{"compound": "MnFe2", "space_group": "Fmmm", "system": "-4.5% biaxial strain in the (001) plane", "method": "PET-OMat-S (machine-learned potential)", "energy relative to the unstrained structure [meV per atom]": 56.57, "mean in-plane stress σ_∥ (positive = tensile) [GPa]": -18.95}
{"compound": "Sb", "space_group": "Pm-3m, #221", "method": "SCAN", "remark": "doubtful", "average DOS within approximately ±0.2 eV of the Fermi level [states/eV per atom]": 0.495}
{"compound": "SnCSi2O8", "space_group": "Cmmm, #65", "method": "GGA-PBE", "remark": "doubtful", "orientationally averaged effective hole mass (harmonic average) [m0]": 1.905}
{"compound": "ordered Cd0.25Zn0.75O", "space_group": "I-42m, #121", "system": "fixed MgZn3O4 cell", "method": "TPSS", "orientationally averaged effective hole mass (harmonic average) [m0]": 0.209}